First-principles data

WSi<sub>2</sub> (tungsten disilicide) (space group I4/mmm), W-site Hf / RPBE on r²SCAN geometries (remark: not checked against measurements; may not be converged with the cell's size) / Hf impurity formation energy, referenced to bulk Hf and bulk W 0.39 eV
amorphous In-Zn oxide (In:Zn = 2:1), Zn atom (neighbours O at 1.91, 1.92 and 2.02 Å; H at 1.74 Å; nearest metal In at 3.12 Å; 1.74 Å from the defect) at an O vacancy with one H 3.8 Å away (charge -1; as H on metal; the missing O was bonded to 3 In and 1 Zn; the metals nearest to the vacant site are Zn at 1.8 Å, In at 1.8 Å, In at 2.2 Å, Zn at 2.9 Å and In at 3.2 Å) / LAK ΔSCF on r²SCAN geometries (remark: not checked against measurements; a learned potential made the glass; it may ionize in a larger cell; metals trap two of the electrons, and in HSE06 such forms are almost never as stable as charge +1; without the cell's charged background, about 0.2 eV higher per unit of positive charge) / zinc 2p core-level binding energy minus its mean value in the film without defects 0.25 eV
a-InZnO (In:Zn = 1:5), O atom (bonded to 2 In and 2 Zn; 2.94 Å from the defect) at interstitial H (charge -1; as a hydroxyl; nearest metals Zn at 2.3 Å, Zn at 2.3 Å, Zn at 2.6 Å, In at 2.6 Å and In at 2.6 Å) / LAK on r²SCAN geometries (remark: such values missed their lab check; a learned potential made the glass; metals trap two of the electrons, and in HSE06 such forms are almost never as stable as charge +1) / nuclear quadrupole coupling constant C_Q of ¹⁷O 3.10 MHz
wurtzite AlN (space group P63mc), Mg on Al's site next to Y on Al's site, charge +1, spin 1, about C1 symmetry, nucleus: N with 2 Al at 1.88 to 1.91 Å, 1 Mg at 2.10 Å and 1 Y at 2.19 Å, with the most spin / r²SCAN on HSE06 geometries (remark: in a test radical the isotropic part was over 25% off the all-electron value) / isotropic hyperfine parameter A<sub>iso</sub> of ¹⁴N 21.2 MHz / ¹⁴N dipolar HFCC A<sub>dip</sub> (A∥ = A<sub>iso</sub> + 2A_dip) 14.9 MHz
gas-phase ligand exchange between RuHF<sub>4</sub> and BH<sub>3</sub> to form RuH<sub>2</sub>F<sub>3</sub> and BH<sub>2</sub>F / transition-state theory with Eckart tunneling on PW6B95-D3(BJ)//ωB97X-D3(BJ) (ωB97X-V for some structures) (remark: not checked against measurements; in ωB97M-V at 300 °C it's limited by collisions, so only an upper bound; a lower saddle may exist; needs a change of spin, so may be far slower; overstated, as the saddle lies below the reactants; a path in another spin may be far faster) / log10 k at 100 °C (quartet path, high-pressure limit, k in cm³ molecule⁻¹ s⁻¹) -9.2 / log10 k at 200 °C (quartet path, high-pressure limit, k in cm³ molecule⁻¹ s⁻¹) -9.2 / log10 k at 300 °C (quartet path, high-pressure limit, k in cm³ molecule⁻¹ s⁻¹) -9.4 / log10 k at 400 °C (quartet path, high-pressure limit, k in cm³ molecule⁻¹ s⁻¹) -9.6
aqueous species Cu(HO<sub>2</sub>)(H<sub>2</sub>O)<sub>5</sub>²⁺, octahedral, triplet, ligand bound by 1 OH, protonated at coordinated O; ligand, in any protonation state: peroxide / ωB97M-V/SMD//B3LYP-D4 with no outer waters (remark: a ligand is largely a radical, so the oxidation state is only formal) / Wiberg bond order from Cu to the ligand's OH 0.04 / lowest Wiberg index between copper and an aqua ligand 0.08 / Cu–H₂O Wiberg bond order (highest value) 0.19
alpha-Al2O3 (space group R-3c), Cl on O's site next to Ga on Al's site, charge 0, spin 1/2, about C1 symmetry, nucleus: O with 3 Al at 1.81 to 1.93 Å and 1 Ga at 1.90 Å, 1.9 Å from the atom with the most spin / hybrid DFT (HSE06) (remark: this charge is never the stable one) / Fermi contact hyperfine coupling a<sub>iso</sub> of ¹⁷O -155 MHz / ¹⁷O dipolar hyperfine coupling T (A∥ = a<sub>iso</sub> + 2T) -19.3 MHz / C<sub>Q</sub>(¹⁷O) 1.58 MHz / η<sub>EFG</sub> 0.73 / ∫(ρ↑ − ρ↓) dV over the atom's Voronoi cell 0.117 electrons / PAW-sphere s spin population of the atom 0.017 electrons
(101) face of alpha-cristobalite SiO<sub>2</sub> carrying 4.9 hydroxyls per square nanometre as single silanols, O atom (in C3H9O5Si; bonded to 2 O) of the adsorbed product of the step O-SiMe(OMe)2* + O3 → O-Si(OMe)2(OOOMe)* (earlier: SiMe(OMe)3 binds at O-H and loses OMe as MeOH), adsorbed at a surface density of 0.61 × 10¹⁴ per cm² / r²SCAN+rVV10 (remark: the product may have lower forms) / min. O-O bond distance 1.38 Å / longest O-O bond distance 1.52 Å / vertical distance above the highest heavy atom of the adsorbate-free surface 2.4 Å
F-terminated m-ZrO<sub>2</sub>(-111) (18.0 F nm⁻²), reaction Zr* + 4 F* + 2 Htfac(g) → Zr vacancy + ZrF2(tfac)2(g) + 2 HF(g) (tfac = trifluoroacetylacetonate) at a top Zr atom (originally bonded to 6 F; already out on the surface, 6.4 Å from its lattice site), rebuilt surface geometry, in-plane cell area 1.33 nm² / r²SCAN+rVV10 (remark: this method missed its lab check on which materials etch; the surface has many rebuilt forms, and lower ones may exist; the surface is metastable, as it has a lower form) / ΔE<sub>overall</sub> per atom removed 2.11 eV
β-Ga2O3 (space group C2/m), interstitial O, net spin 1 μB at charge -1 and 0 μB at charge -2, in a metastable form at charge -2 / hybrid DFT (HSE06) (remark: one charge is never the lowest (negative U)) / E(2-/-) - E<sub>VBM</sub> 3.08 eV / E<sub>CBM</sub> - E(2-/-) 1.13 eV
homogeneous gas-phase protolytic reaction between ZrCl<sub>4</sub> and PH<sub>3</sub> producing Zr(PH<sub>2</sub>)Cl<sub>3</sub> and HCl / transition-state theory with Eckart tunneling on CCSD(T)//ωB97X-D3(BJ) (remark: the same calculation in ωB97M-V missed its lab check on rates; its basis overbinds saddles with such heavy atoms, so the barrier is probably too low) / log10 of the high-pressure-limit rate constant (cm³ molecule⁻¹ s⁻¹) at 100 °C -33.8 / log10 of the high-pressure-limit rate constant (cm³ molecule⁻¹ s⁻¹) at 200 °C -29.2 / log10 of the high-pressure-limit rate constant (cm³ molecule⁻¹ s⁻¹) at 300 °C -26.3 / log10 of the high-pressure-limit rate constant (cm³ molecule⁻¹ s⁻¹) at 400 °C -24.1
amorphous phase of In-Ga-Zn-O with 2:1:1 cation stoichiometry, O atom (bonded to 2 In and 2 Zn; 3.57 Å from the defect) at an O vacancy (charge +2; the missing O was bonded to 3 In and 1 Ga; nearest metals In at 2.2 Å, In at 2.3 Å, Ga at 2.4 Å, In at 2.5 Å and In at 3.3 Å) / DFT (r2SCAN) (remark: such values missed their lab check; a learned potential made the glass) / nuclear quadrupole coupling constant C_Q of ¹⁷O 2.12 MHz / quadrupolar asymmetry 0.32